Within SCAN+rVV10, trigonal Sc3RuGa2Al3 in P31m is found to have a density of states within about 0.4 eV of the Fermi energy of 0.515 states/eV per atom.

A nickel-for-manganese substitution in hexagonal Mn3Fe2Si3 in P6_3/mcm (substituted fraction x = 1/12) was studied in HSE06, where its density of states within about 0.4 eV of the Fermi energy equals 0.262 states/eV per atom, its spin polarisation in the vicinity of the Fermi level equals -26.23 %, its total spin moment per cell equals 51.5 μB and its highest spin moment of any atom equals 3.450 μB.

Within r²SCAN+SOC, monoclinic TaNb2MoGe8 in Pm is found to have a density of states within about 0.4 eV of the Fermi energy of 0.434 states/eV per atom.

Within WC, a neutral vacancy on the oxygen sublattice (5-fold site) in tetragonal Ca6VO8 in I4/mmm (30 atoms/cell) (remark: doubtful: the average over energy may be far from the value at the Fermi level itself, and can even change the other way) is found to have a density of states within about 0.4 eV of the Fermi energy of 0.252 states/eV per atom.

Within PBEsol, tetragonal Y2Au3Zn4Al in P-4m2 is found to have a density of states within about 0.4 eV of the Fermi energy of 0.461 states/eV per atom.

An indium-for-silver substitution in orthorhombic Au2Ag in Fddd (substituted fraction x = 1/8) was studied in BLYP, where its density of states within about 0.4 eV of the Fermi energy equals 0.267 states/eV per atom.

Neutral nitrogen in an interstitial position in tetragonal Sr8PtBi5 in I-4 (28 atoms/cell) was studied in r²SCAN, where its density of states within about 0.4 eV of the Fermi energy equals 0.192 states/eV per atom.

Within TM, a neutral As vacancy in Sb3AsTe3 in C2/m (42-atom cell) is found to have a density of states within about 0.4 eV of the Fermi energy of 0.255 states/eV per atom.

A lanthanum-for-scandium substitution (next to 10 Cu and 8 Ni) in orthorhombic Sc2Ni5Cu5 in Pmmm (substituted fraction x = 1/4) was studied in HSE06, where its density of states within about 0.4 eV of the Fermi energy equals 0.379 states/eV per atom.

Within LDA, famatinite-type Cu3SbSe4 is found to have a density of states within about 0.4 eV of the Fermi energy of 0.375 states/eV per atom.

Within r²SCAN, tetragonal LaCr2Si2C in P4/mmm (remark: doubtful: a missing or small moment may come from starting with too little spin, or none) is found to have a density of states within about 0.4 eV of the Fermi energy of 0.638 states/eV per atom.

Within r²SCAN+SOC, a silver-for-yttrium substitution in AlB2-type YB2 (substituted fraction x = 1/8) is found to have a density of states within about 0.4 eV of the Fermi energy of 0.234 states/eV per atom.